Relaxed structures from a DFT study of interstitial Ni at the C core of the basal 90° Shockley partial in SiC (P63mc)

They can include metastable forms and reference structures, such as a clean host or a free molecule. Learned potentials proposed many of the starting structures, and made any amorphous part.

The defect in the dipole's cell (C448NiSi448), relaxed in r2SCAN:
897
Lattice="19.5304 -20.1947 -1.4829 17.7455 20.1947 1.5496 0 0 12.3107" pbc="T T T"
C 6.997 -2.976 -0.079
Si 5.306 -2.264 -0.101
C 19.094 -17.971 -0.033
Si 20.892 -17.348 -0.031
C 20.979 -15.453 -0.008
C 15.686 -15.424 -0.014
Si 17.46 -14.801 -0.008
Si 22.772 -14.829 -0.001
C 17.498 -12.908 0.013
C 22.813 -12.923 0.023
Si 15.735 -12.275 0.014
Si 21.04 -12.288 0.021
Si 26.387 -12.316 0.045
C 10.429 -10.411 0.024
C 15.736 -10.395 0.032
C 21.052 -10.392 0.04
Si 13.963 -9.776 0.032
Si 19.272 -9.761 0.04
Si 24.618 -9.749 0.049
C 8.649 -7.945 0.008
C 13.943 -7.898 0.05
Si 10.421 -7.346 0.039
C 31.808 -5.319 0.027
Si 6.929 -4.846 -0.031
Si 28.178 -4.577 0.036
C 33.728 -2.813 -0.006
C 28.168 -2.603 0.001
Si 31.961 -2.15 -0.023
C 26.399 -10.399 0.051
C 19.252 -7.865 0.059
C 24.616 -7.832 0.064
C 29.971 -7.827 0.051
Si 15.7 -7.26 0.058
Si 21.024 -7.232 0.065
Si 26.399 -7.179 0.066
C 10.414 -5.495 0.062
C 15.652 -5.377 0.081
C 20.973 -5.34 0.086
C 26.384 -5.258 0.08
Si 12.144 -4.81 0.079
Si 17.4 -4.73 0.088
Si 22.741 -4.694 0.094
C 12.098 -2.928 0.121
C 17.294 -2.837 0.111
C 22.628 -2.8 0.124
Si 10.331 -2.362 0.137
Si 15.502 -2.224 0.117
Si 20.803 -2.188 0.117
Si 26.228 -2.076 0.132
C 15.295 -0.337 0.143
C 20.589 -0.304 0.136
Si 18.786 0.322 0.125
Si 13.481 0.271 0.174
Si 24.053 0.37 0.195
C 10.276 -0.52 0.311
C 25.846 -0.22 0.301
Ni 9.08 0.806 1.043
C 7.845 -0.557 1.282
C 29.617 -0.195 1.302
C 2.893 -0.322 1.419
Si 4.711 0.281 1.382
Si 31.406 0.386 1.425
C 4.917 2.175 1.438
Si 6.747 2.778 1.443
Si 18.238 -17.333 1.508
C 23.651 -15.473 1.535
C 18.324 -15.441 1.528
Si 14.831 -14.775 1.528
Si 20.106 -14.813 1.534
C 14.856 -12.892 1.549
Si 7.767 -7.34 1.54
C 7.776 -5.482 1.525
C 4.418 -2.88 1.458
C 30.994 -2.76 1.53
Si 7.848 -2.38 1.471
Si 2.694 -2.218 1.457
Si 34.66 -2.187 1.526
Si 29.206 -2.051 1.5
C 34.867 -0.293 1.49
Si 36.668 0.332 1.503
C 31.583 2.275 1.498
Si 33.356 2.883 1.512
Si 28.167 3.023 1.525
C 6.813 4.681 1.496
C 28.179 4.871 1.541
Si 29.948 5.454 1.539
C 12.206 9.777 1.549
Si 10.429 10.437 1.542
C 15.797 12.308 1.53
C 21.097 12.284 1.536
Si 17.581 12.93 1.528
Si 22.869 12.889 1.538
Si 12.24 12.973 1.528
C 17.637 14.822 1.507
C 22.902 14.765 1.515
Si 19.427 15.449 1.503
Si 14.094 15.484 1.504
C 19.54 17.346 1.473
Si 17.797 17.993 1.472
C 20.149 -12.914 1.556
C 25.486 -12.945 1.578
Si 13.091 -12.268 1.551
Si 18.382 -12.283 1.556
Si 23.71 -12.295 1.568
C 13.088 -10.402 1.567
C 18.389 -10.394 1.575
C 23.724 -10.39 1.584
Si 11.313 -9.801 1.565
Si 16.614 -9.764 1.576
Si 21.942 -9.756 1.583
Si 27.291 -9.749 1.594
C 11.303 -7.939 1.576
C 16.591 -7.875 1.595
C 21.929 -7.852 1.601
C 27.295 -7.821 1.601
Si 13.056 -7.294 1.59
Si 18.355 -7.244 1.601
Si 23.708 -7.211 1.607
Si 29.078 -7.172 1.589
C 13.024 -5.42 1.616
C 18.301 -5.357 1.623
C 23.668 -5.312 1.627
C 29.091 -5.238 1.576
Si 9.537 -4.888 1.594
Si 14.763 -4.757 1.626
Si 20.06 -4.715 1.63
Si 30.921 -4.661 1.563
Si 25.447 -4.647 1.63
C 15.951 2.201 1.644
C 21.256 2.23 1.644
C 26.432 2.391 1.637
Si 12.328 2.762 1.63
Si 17.713 2.838 1.636
Si 22.993 2.878 1.644
C 12.245 4.668 1.598
C 17.622 4.726 1.608
C 22.926 4.762 1.61
Si 8.622 5.285 1.56
Si 14.029 5.331 1.599
Si 19.386 5.366 1.605
Si 24.667 5.434 1.596
C 8.635 7.216 1.552
C 13.995 7.239 1.576
C 19.343 7.258 1.582
C 24.645 7.304 1.578
C 29.954 7.323 1.559
Si 12.207 7.864 1.567
Si 17.562 7.88 1.577
Si 22.871 7.897 1.579
Si 28.181 7.926 1.562
C 17.551 9.77 1.557
C 22.857 9.769 1.564
Si 15.776 10.407 1.55
Si 21.089 10.398 1.557
Si 26.398 10.386 1.567
C 9.546 -3.04 1.651
C 14.677 -2.868 1.657
C 19.945 -2.822 1.653
C 25.355 -2.747 1.668
Si 12.9 -2.279 1.674
Si 18.14 -2.203 1.653
Si 23.493 -2.157 1.668
C 17.942 -0.317 1.666
C 23.227 -0.279 1.72
Si 16.134 0.308 1.678
Si 21.429 0.338 1.68
C 10.545 2.095 1.66
C 12.703 -0.397 1.778
Si 10.882 0.101 1.923
Si 26.626 0.546 1.882
Si 28.831 0.55 2.806
Si 7.293 0.192 2.863
C 19.093 -17.971 3.046
Si 20.89 -17.346 3.048
C 6.982 -2.989 3.016
Si 5.296 -2.266 3.001
C 5.486 -0.368 2.952
C 32.229 -0.263 2.977
Si 2.046 0.317 2.971
Si 34.026 0.349 3.023
C 7.651 2.102 2.977
C 2.227 2.21 2.989
C 34.199 2.239 3.049
C 29.008 2.396 3.042
Si 4.04 2.823 2.987
Si 30.765 2.945 3.044
Si 5.923 5.335 3.038
C 14.97 14.839 3.046
C 20.28 14.805 3.048
Si 22.061 15.419 3.047
Si 16.771 15.463 3.042
C 16.884 17.361 3.017
C 20.978 -15.452 3.07
C 15.686 -15.424 3.063
Si 17.459 -14.801 3.07
Si 22.771 -14.827 3.077
C 17.498 -12.907 3.091
C 22.812 -12.922 3.101
Si 15.735 -12.274 3.092
Si 21.039 -12.287 3.099
Si 26.387 -12.315 3.124
C 10.429 -10.411 3.101
C 15.736 -10.395 3.11
C 21.052 -10.392 3.118
C 26.398 -10.398 3.129
Si 13.963 -9.776 3.11
Si 19.272 -9.76 3.118
Si 24.618 -9.749 3.127
C 8.647 -7.946 3.084
C 13.943 -7.898 3.128
C 19.252 -7.864 3.137
C 24.616 -7.832 3.142
C 29.971 -7.827 3.128
Si 10.418 -7.346 3.112
Si 15.699 -7.259 3.137
Si 21.024 -7.232 3.143
Si 26.399 -7.179 3.143
C 10.407 -5.494 3.133
C 31.808 -5.319 3.105
Si 6.922 -4.854 3.054
Si 28.179 -4.577 3.113
C 33.728 -2.813 3.071
C 28.169 -2.603 3.078
Si 31.961 -2.15 3.055
C 9.524 4.622 3.116
C 14.944 4.711 3.144
C 20.282 4.738 3.149
C 25.548 4.834 3.135
C 30.811 4.819 3.072
Si 11.324 5.291 3.127
Si 16.717 5.354 3.142
Si 22.036 5.383 3.144
Si 27.302 5.47 3.09
C 11.311 7.216 3.106
C 16.675 7.252 3.119
C 21.999 7.269 3.121
C 27.296 7.33 3.1
Si 9.53 7.863 3.092
Si 14.887 7.872 3.112
Si 20.223 7.884 3.118
Si 25.522 7.917 3.112
C 9.536 9.786 3.082
C 14.882 9.771 3.092
C 20.207 9.767 3.098
C 25.512 9.777 3.106
Si 13.105 10.415 3.086
Si 18.438 10.403 3.092
Si 23.739 10.39 3.099
C 13.124 12.327 3.069
C 18.454 12.298 3.071
C 23.739 12.264 3.082
Si 14.917 12.943 3.066
Si 20.23 12.917 3.07
C 15.651 -5.377 3.162
C 20.973 -5.34 3.164
C 26.384 -5.258 3.158
Si 12.14 -4.816 3.158
Si 17.4 -4.729 3.167
Si 22.742 -4.694 3.172
C 12.086 -2.932 3.201
C 17.293 -2.837 3.191
C 22.628 -2.8 3.202
Si 10.314 -2.418 3.237
Si 15.501 -2.221 3.2
Si 20.803 -2.188 3.195
Si 26.228 -2.076 3.209
C 15.302 -0.334 3.235
C 20.59 -0.304 3.214
Si 18.787 0.323 3.204
C 13.263 2.169 3.191
C 18.616 2.215 3.179
C 23.872 2.261 3.189
Si 9.549 2.689 3.153
Si 15.035 2.82 3.178
Si 20.366 2.852 3.177
Si 25.573 2.973 3.174
Si 13.491 0.279 3.29
Si 24.054 0.37 3.272
C 25.846 -0.22 3.378
C 9.917 -0.599 3.542
C 8.286 -0.56 4.198
C 29.617 -0.195 4.379
C 4.411 -2.885 4.546
Si 7.877 -2.396 4.53
Si 2.689 -2.218 4.543
C 2.878 -0.32 4.517
Si 4.685 0.293 4.492
Si 31.405 0.387 4.502
C 4.917 2.185 4.523
Si 6.761 2.775 4.533
C 17.985 19.889 4.526
Si 18.236 -17.332 4.586
C 23.65 -15.468 4.615
C 18.323 -15.441 4.606
Si 14.831 -14.775 4.606
Si 20.105 -14.811 4.611
C 14.856 -12.892 4.627
C 20.149 -12.913 4.633
Si 13.091 -12.268 4.628
Si 18.381 -12.282 4.634
Si 23.709 -12.295 4.646
C 13.088 -10.402 4.645
Si 11.313 -9.801 4.642
Si 7.764 -7.35 4.619
C 7.773 -5.498 4.604
Si 30.921 -4.661 4.641
C 30.994 -2.76 4.607
Si 34.659 -2.187 4.605
Si 29.206 -2.051 4.577
C 34.866 -0.292 4.568
Si 36.667 0.332 4.583
C 31.582 2.275 4.575
Si 33.355 2.883 4.589
Si 28.167 3.023 4.602
C 6.813 4.68 4.577
C 28.18 4.871 4.618
Si 8.623 5.287 4.638
Si 29.948 5.454 4.616
C 8.635 7.218 4.63
C 29.954 7.323 4.636
Si 12.205 7.862 4.644
Si 28.181 7.926 4.64
C 12.206 9.776 4.626
C 17.55 9.77 4.634
C 22.857 9.768 4.64
Si 10.429 10.437 4.62
Si 15.776 10.406 4.628
Si 21.088 10.397 4.634
Si 26.398 10.385 4.643
C 15.797 12.308 4.608
C 21.096 12.282 4.614
Si 17.581 12.93 4.606
Si 22.867 12.886 4.616
Si 12.239 12.973 4.605
C 17.636 14.822 4.586
C 22.898 14.76 4.595
Si 19.426 15.449 4.583
Si 14.094 15.484 4.581
C 19.539 17.346 4.555
Si 17.796 17.993 4.552
C 25.486 -12.944 4.656
C 18.388 -10.394 4.653
C 23.724 -10.39 4.661
Si 16.614 -9.764 4.653
Si 21.942 -9.755 4.661
Si 27.291 -9.748 4.671
C 11.301 -7.938 4.652
C 16.591 -7.875 4.673
C 21.929 -7.852 4.679
C 27.295 -7.82 4.679
Si 13.055 -7.295 4.668
Si 18.355 -7.244 4.679
Si 23.708 -7.211 4.684
Si 29.078 -7.172 4.666
C 13.021 -5.421 4.693
C 18.301 -5.356 4.701
C 23.668 -5.312 4.704
C 29.091 -5.238 4.654
Si 9.536 -4.92 4.681
Si 14.756 -4.752 4.703
Si 20.06 -4.715 4.708
Si 25.447 -4.647 4.708
C 9.547 -3.094 4.747
C 14.659 -2.859 4.733
C 19.946 -2.822 4.732
C 25.356 -2.747 4.745
Si 18.14 -2.202 4.731
Si 23.494 -2.157 4.745
C 17.945 -0.316 4.747
C 10.514 2.081 4.726
C 15.953 2.203 4.722
C 21.257 2.23 4.721
C 26.432 2.391 4.715
Si 12.313 2.766 4.715
Si 17.714 2.839 4.714
Si 22.993 2.878 4.721
C 12.241 4.669 4.676
C 17.623 4.727 4.686
C 22.926 4.762 4.687
Si 14.026 5.33 4.676
Si 19.386 5.366 4.683
Si 24.667 5.434 4.673
C 13.994 7.238 4.653
C 19.343 7.259 4.66
C 24.645 7.304 4.655
Si 17.562 7.88 4.655
Si 22.872 7.897 4.656
Si 12.873 -2.26 4.751
C 12.596 -0.376 4.831
C 23.229 -0.279 4.797
Si 16.138 0.31 4.761
Si 21.431 0.339 4.757
Si 10.71 0.179 4.969
Si 26.626 0.546 4.96
Si 7.482 0.203 5.845
Si 28.831 0.55 5.883
C 5.599 -0.362 5.972
C 19.091 -17.969 6.123
Si 20.887 -17.343 6.125
C 15.686 -15.424 6.141
C 20.977 -15.449 6.147
Si 17.459 -14.801 6.148
Si 6.929 -4.853 6.128
C 7 -2.98 6.083
C 33.727 -2.813 6.149
Si 5.319 -2.257 6.065
Si 31.96 -2.15 6.133
C 32.228 -0.263 6.055
Si 2.039 0.321 6.055
Si 34.024 0.349 6.101
C 7.679 2.104 6.051
C 2.226 2.214 6.068
C 34.198 2.239 6.127
C 29.008 2.396 6.12
Si 4.041 2.83 6.066
Si 30.765 2.945 6.122
C 30.811 4.818 6.15
Si 5.924 5.335 6.117
C 13.124 12.327 6.147
C 18.453 12.298 6.149
Si 14.917 12.943 6.143
Si 20.23 12.916 6.148
C 14.969 14.839 6.124
C 20.279 14.803 6.127
Si 22.058 15.416 6.128
Si 16.771 15.463 6.121
C 16.883 17.361 6.096
Si 22.769 -14.824 6.155
C 17.498 -12.907 6.169
C 22.811 -12.92 6.179
Si 15.735 -12.275 6.169
Si 21.039 -12.286 6.177
Si 26.387 -12.314 6.201
C 10.43 -10.412 6.179
C 15.736 -10.395 6.188
C 21.051 -10.391 6.195
C 26.398 -10.397 6.207
Si 13.963 -9.776 6.188
Si 19.272 -9.76 6.196
Si 24.618 -9.749 6.205
C 8.648 -7.95 6.163
C 13.942 -7.898 6.205
C 19.253 -7.864 6.215
C 24.616 -7.832 6.22
C 29.971 -7.826 6.206
Si 10.42 -7.354 6.193
Si 15.698 -7.258 6.214
Si 21.024 -7.232 6.221
Si 26.399 -7.179 6.221
C 10.412 -5.506 6.217
C 15.649 -5.374 6.237
C 20.973 -5.34 6.242
C 26.384 -5.258 6.235
C 31.808 -5.318 6.183
Si 12.139 -4.817 6.236
Si 17.398 -4.728 6.243
Si 22.742 -4.694 6.249
Si 28.179 -4.577 6.191
C 28.169 -2.603 6.156
Si 9.545 2.69 6.213
C 9.528 4.625 6.191
C 14.942 4.71 6.221
C 20.283 4.739 6.226
C 25.548 4.834 6.213
Si 11.323 5.295 6.205
Si 16.717 5.354 6.219
Si 22.036 5.384 6.222
Si 27.302 5.469 6.168
C 11.311 7.219 6.184
C 16.674 7.252 6.196
C 21.999 7.269 6.199
C 27.297 7.33 6.177
Si 9.53 7.865 6.17
Si 14.887 7.872 6.189
Si 20.223 7.884 6.196
Si 25.522 7.916 6.19
C 9.536 9.787 6.159
C 14.882 9.771 6.169
C 20.208 9.767 6.176
C 25.512 9.776 6.184
Si 13.104 10.415 6.163
Si 18.438 10.403 6.17
Si 23.738 10.387 6.177
C 23.737 12.259 6.16
C 12.084 -2.931 6.28
C 17.287 -2.835 6.266
C 22.629 -2.8 6.279
Si 10.316 -2.409 6.31
Si 15.492 -2.219 6.274
Si 20.805 -2.188 6.272
Si 26.228 -2.076 6.287
C 15.275 -0.332 6.3
C 20.594 -0.304 6.291
Si 13.444 0.279 6.342
Si 18.793 0.324 6.28
Si 24.054 0.37 6.35
C 13.257 2.171 6.265
C 18.619 2.216 6.256
C 23.872 2.261 6.267
Si 15.032 2.819 6.253
Si 20.368 2.853 6.254
Si 25.573 2.973 6.252
C 25.847 -0.22 6.456
C 9.897 -0.575 6.61
C 8.306 -0.559 7.27
C 29.616 -0.195 7.458
Si 4.745 0.29 7.535
C 4.424 -2.878 7.613
Si 7.886 -2.393 7.606
Si 2.7 -2.216 7.613
C 2.913 -0.319 7.576
C 34.862 -0.292 7.646
Si 31.405 0.387 7.58
C 4.929 2.184 7.593
Si 6.773 2.765 7.6
C 19.536 17.345 7.635
Si 17.794 17.993 7.632
C 17.98 19.89 7.609
Si 18.236 -17.332 7.664
C 23.65 -15.47 7.688
C 18.323 -15.44 7.684
Si 14.831 -14.775 7.684
Si 20.105 -14.811 7.69
C 14.856 -12.893 7.705
C 20.149 -12.913 7.712
C 25.486 -12.946 7.732
Si 13.092 -12.269 7.706
Si 18.381 -12.282 7.712
Si 23.71 -12.295 7.723
C 13.088 -10.403 7.722
C 18.388 -10.394 7.73
C 23.725 -10.39 7.739
Si 11.314 -9.803 7.721
Si 16.614 -9.764 7.731
Si 21.942 -9.755 7.739
Si 27.291 -9.747 7.749
C 11.303 -7.942 7.732
C 16.59 -7.875 7.749
Si 7.766 -7.349 7.696
Si 13.055 -7.295 7.746
Si 29.078 -7.172 7.744
C 7.777 -5.494 7.68
C 29.091 -5.237 7.732
Si 30.921 -4.661 7.719
C 30.994 -2.76 7.685
Si 34.657 -2.186 7.682
Si 29.206 -2.051 7.655
Si 36.66 0.333 7.66
C 31.582 2.275 7.653
Si 33.355 2.883 7.667
Si 28.167 3.023 7.68
C 6.817 4.676 7.651
C 28.18 4.871 7.696
Si 8.625 5.288 7.711
Si 29.948 5.453 7.694
C 8.635 7.22 7.707
C 13.995 7.24 7.731
C 19.343 7.259 7.738
C 24.646 7.303 7.733
C 29.955 7.323 7.714
Si 12.206 7.864 7.721
Si 17.562 7.88 7.732
Si 22.871 7.896 7.735
Si 28.181 7.925 7.717
C 12.206 9.777 7.704
C 17.551 9.771 7.712
C 22.857 9.767 7.719
Si 10.429 10.438 7.697
Si 15.776 10.407 7.705
Si 21.089 10.397 7.712
Si 26.398 10.383 7.722
C 15.796 12.308 7.685
C 21.097 12.282 7.691
Si 17.58 12.93 7.684
Si 22.869 12.886 7.694
Si 12.239 12.973 7.683
C 17.636 14.822 7.664
C 22.902 14.761 7.673
Si 19.425 15.449 7.661
Si 14.093 15.484 7.659
C 21.929 -7.852 7.757
C 27.295 -7.82 7.756
Si 18.354 -7.243 7.756
Si 23.708 -7.211 7.762
C 13.022 -5.422 7.771
C 18.301 -5.356 7.777
C 23.668 -5.312 7.782
Si 9.541 -4.915 7.758
Si 14.756 -4.752 7.78
Si 20.06 -4.715 7.784
Si 25.447 -4.647 7.786
C 9.556 -3.085 7.822
C 14.66 -2.859 7.809
C 19.946 -2.822 7.807
C 25.356 -2.747 7.823
Si 12.875 -2.259 7.828
Si 18.14 -2.202 7.805
Si 23.494 -2.157 7.823
C 17.945 -0.316 7.815
Si 16.138 0.31 7.822
Si 21.431 0.339 7.835
C 10.519 2.087 7.788
C 15.956 2.203 7.794
C 21.257 2.23 7.799
C 26.432 2.391 7.793
Si 12.316 2.77 7.79
Si 17.715 2.839 7.789
Si 22.993 2.878 7.799
C 12.243 4.673 7.753
C 17.623 4.728 7.762
C 22.926 4.762 7.765
Si 14.028 5.332 7.753
Si 19.387 5.367 7.76
Si 24.667 5.434 7.751
C 12.596 -0.374 7.904
C 23.229 -0.279 7.875
Si 10.714 0.187 8.04
Si 26.626 0.546 8.038
Si 7.493 0.202 8.922
C 5.607 -0.362 9.044
Si 28.83 0.55 8.961
Si 5.324 -2.257 9.139
C 32.227 -0.263 9.133
Si 2.044 0.321 9.114
C 7.688 2.103 9.127
C 2.226 2.213 9.139
Si 4.041 2.828 9.134
C 19.093 -17.971 9.2
Si 20.89 -17.346 9.2
C 20.978 -15.452 9.224
C 15.686 -15.424 9.219
Si 17.459 -14.801 9.226
Si 22.771 -14.828 9.232
C 17.498 -12.907 9.247
Si 15.735 -12.275 9.247
C 8.648 -7.948 9.24
Si 6.931 -4.852 9.204
C 7.004 -2.98 9.156
C 33.726 -2.813 9.227
C 28.169 -2.603 9.234
Si 31.96 -2.15 9.211
Si 34.023 0.349 9.179
C 34.198 2.24 9.205
C 29.008 2.396 9.197
Si 30.765 2.945 9.2
C 30.811 4.818 9.228
Si 5.925 5.332 9.19
Si 27.302 5.469 9.246
Si 9.531 7.867 9.246
C 9.537 9.788 9.237
C 14.883 9.772 9.247
Si 13.105 10.416 9.24
Si 18.438 10.403 9.247
C 13.124 12.327 9.224
C 18.454 12.298 9.226
C 23.739 12.259 9.237
Si 14.916 12.943 9.221
Si 20.231 12.917 9.226
C 14.969 14.839 9.202
C 20.282 14.805 9.204
Si 22.063 15.42 9.202
Si 16.77 15.463 9.198
C 16.881 17.36 9.174
C 22.812 -12.923 9.257
Si 21.039 -12.287 9.255
Si 26.386 -12.313 9.277
C 10.43 -10.412 9.257
C 15.736 -10.395 9.265
C 21.052 -10.392 9.273
C 26.398 -10.397 9.284
Si 13.963 -9.776 9.265
Si 19.272 -9.761 9.273
Si 24.618 -9.748 9.282
C 13.943 -7.898 9.283
C 19.252 -7.864 9.292
C 24.616 -7.832 9.298
C 29.971 -7.827 9.284
Si 10.421 -7.353 9.271
Si 15.699 -7.259 9.291
Si 21.024 -7.232 9.298
Si 26.399 -7.179 9.299
C 10.414 -5.504 9.295
C 15.651 -5.376 9.313
C 20.973 -5.34 9.319
C 26.384 -5.258 9.313
C 31.808 -5.319 9.26
Si 12.142 -4.816 9.314
Si 17.399 -4.729 9.32
Si 22.742 -4.694 9.327
Si 28.179 -4.577 9.269
C 17.293 -2.837 9.341
Si 15.501 -2.22 9.347
Si 20.803 -2.188 9.349
C 13.273 2.175 9.333
C 18.616 2.215 9.333
C 23.871 2.261 9.345
Si 9.557 2.698 9.274
Si 15.04 2.822 9.326
Si 20.366 2.852 9.332
Si 25.573 2.973 9.33
C 9.53 4.631 9.266
C 14.947 4.714 9.298
C 20.282 4.738 9.304
C 25.548 4.834 9.291
Si 11.326 5.3 9.281
Si 16.719 5.356 9.296
Si 22.036 5.383 9.3
C 11.312 7.222 9.262
C 16.676 7.253 9.274
C 21.999 7.269 9.277
C 27.297 7.33 9.255
Si 14.889 7.874 9.267
Si 20.223 7.884 9.274
Si 25.522 7.915 9.268
C 20.208 9.767 9.254
C 25.512 9.775 9.262
Si 23.738 10.387 9.255
C 12.091 -2.932 9.357
C 22.628 -2.8 9.357
Si 10.325 -2.4 9.387
Si 26.228 -2.076 9.365
C 15.302 -0.333 9.362
C 20.59 -0.304 9.368
Si 13.491 0.281 9.392
Si 18.787 0.323 9.356
Si 24.054 0.37 9.428
C 25.846 -0.22 9.534
C 9.921 -0.561 9.682
C 8.303 -0.566 10.357
C 29.616 -0.195 10.536
C 2.89 -0.321 10.639
Si 4.707 0.29 10.588
Si 18.238 -17.333 10.741
C 4.418 -2.883 10.682
Si 7.89 -2.397 10.682
Si 2.695 -2.217 10.685
Si 29.206 -2.051 10.733
C 34.866 -0.292 10.722
Si 36.667 0.332 10.735
Si 31.405 0.387 10.658
C 4.919 2.181 10.661
C 31.582 2.275 10.731
Si 6.762 2.759 10.666
Si 33.355 2.883 10.746
C 6.816 4.673 10.726
C 17.636 14.822 10.74
C 22.904 14.762 10.748
Si 19.426 15.449 10.736
Si 14.093 15.484 10.737
C 19.538 17.345 10.706
Si 17.796 17.994 10.705
C 17.983 19.89 10.676
C 23.652 -15.475 10.767
C 18.324 -15.441 10.761
Si 14.831 -14.775 10.761
Si 20.106 -14.813 10.767
C 14.856 -12.892 10.783
C 20.149 -12.914 10.789
C 25.486 -12.946 10.809
Si 13.091 -12.269 10.784
Si 18.382 -12.283 10.789
Si 23.71 -12.296 10.801
C 13.088 -10.402 10.8
C 18.389 -10.394 10.808
C 23.725 -10.391 10.817
Si 11.314 -9.801 10.799
Si 16.614 -9.764 10.808
Si 21.942 -9.756 10.816
Si 27.29 -9.748 10.827
C 11.303 -7.939 10.811
C 16.591 -7.875 10.827
C 21.929 -7.852 10.834
C 27.295 -7.821 10.834
Si 7.767 -7.346 10.773
Si 13.056 -7.294 10.824
Si 18.355 -7.244 10.834
Si 23.708 -7.211 10.84
Si 29.078 -7.172 10.822
C 7.779 -5.491 10.757
C 13.025 -5.421 10.848
C 29.091 -5.238 10.81
Si 9.544 -4.909 10.835
Si 30.921 -4.661 10.796
C 30.994 -2.76 10.763
Si 34.659 -2.187 10.759
C 10.557 2.108 10.834
Si 28.167 3.023 10.758
C 12.253 4.682 10.829
C 17.623 4.727 10.841
C 22.926 4.762 10.843
C 28.179 4.871 10.774
Si 8.621 5.295 10.78
Si 14.034 5.338 10.83
Si 19.386 5.366 10.838
Si 24.667 5.434 10.829
Si 29.948 5.454 10.772
C 8.634 7.222 10.783
C 13.997 7.243 10.809
C 19.343 7.258 10.816
C 24.645 7.304 10.811
C 29.955 7.323 10.792
Si 12.208 7.866 10.798
Si 17.562 7.88 10.81
Si 22.871 7.896 10.812
Si 28.181 7.925 10.796
C 12.207 9.778 10.782
C 17.551 9.771 10.79
C 22.857 9.768 10.797
Si 10.429 10.437 10.775
Si 15.776 10.407 10.783
Si 21.089 10.397 10.79
Si 26.398 10.384 10.8
C 15.797 12.308 10.763
C 21.098 12.283 10.769
Si 17.581 12.93 10.761
Si 22.87 12.887 10.771
Si 12.239 12.973 10.761
C 18.301 -5.357 10.855
C 23.668 -5.312 10.86
Si 14.761 -4.754 10.857
Si 20.06 -4.715 10.862
Si 25.447 -4.647 10.863
C 9.561 -3.081 10.896
C 14.673 -2.863 10.885
C 19.946 -2.822 10.885
C 25.355 -2.747 10.901
Si 12.894 -2.262 10.898
Si 18.14 -2.203 10.883
Si 23.493 -2.157 10.901
C 12.685 -0.375 10.936
C 17.943 -0.317 10.896
Si 16.135 0.308 10.902
Si 21.429 0.338 10.912
C 15.953 2.201 10.874
C 21.256 2.23 10.877
C 26.432 2.391 10.871
Si 12.338 2.784 10.856
Si 17.714 2.838 10.868
Si 22.993 2.878 10.877
C 23.227 -0.279 10.953
Si 10.864 0.206 11.044
Si 26.626 0.546 11.116
Si 7.375 0.153 11.984
Si 28.83 0.55 12.039
C 5.519 -0.373 12.093
C 32.229 -0.263 12.21
Si 2.048 0.318 12.194
C 7.641 2.114 12.203
C 2.228 2.21 12.217
Si 4.043 2.821 12.212
C 16.883 17.361 12.25
Si 34.026 0.349 12.256
C 34.199 2.239 12.282
C 29.008 2.396 12.275
Si 9.575 2.748 12.291
Si 30.765 2.945 12.278
C 9.532 4.647 12.338
C 30.811 4.818 12.305
Si 5.925 5.332 12.266
Si 27.302 5.47 12.324
C 11.314 7.222 12.34
C 27.296 7.33 12.333
Si 9.531 7.864 12.325
Si 14.889 7.874 12.346
Si 25.522 7.916 12.346
C 9.537 9.786 12.315
C 14.882 9.772 12.325
C 20.208 9.768 12.332
C 25.512 9.777 12.34
Si 13.105 10.416 12.319
Si 18.438 10.403 12.325
Si 23.739 10.389 12.333
C 13.124 12.327 12.302
C 18.454 12.298 12.304
C 23.739 12.261 12.315
Si 14.917 12.943 12.299
Si 20.231 12.917 12.303
C 14.97 14.839 12.279
C 20.281 14.804 12.28
Si 22.061 15.418 12.276
Si 16.771 15.463 12.275
C 13.264 2.165 12.415
C 18.615 2.215 12.412
C 23.871 2.261 12.422
Si 15.037 2.817 12.408
Si 20.366 2.852 12.41
Si 25.573 2.973 12.407
C 14.944 4.71 12.377
C 20.282 4.738 12.382
C 25.548 4.834 12.369
Si 11.335 5.303 12.359
Si 16.718 5.354 12.375
Si 22.036 5.383 12.377
C 16.675 7.252 12.352
C 21.999 7.269 12.355
Si 20.223 7.884 12.351
C 17.986 19.889 13.756
